DFT results

[r2SCAN+rVV10] tetragonal ThZrCl8 (#82): magnetic moment = 0.00 μB/atom
[r2SCAN+U] orthorhombic Cr5O12 (#60): density = 3.12 g/cm³, energy above competing phases = -7 meV/atom
[HSE06] NaLu2HF6 (P1): computed least direct gap = 6.49 eV, density = 6.68 g/cm³, energy above competing phases = 31 meV/atom
[PBE] tetragonal Y2Ti2O5S2 (#139): shear modulus = 61.3 GPa, Young's modulus = 159 GPa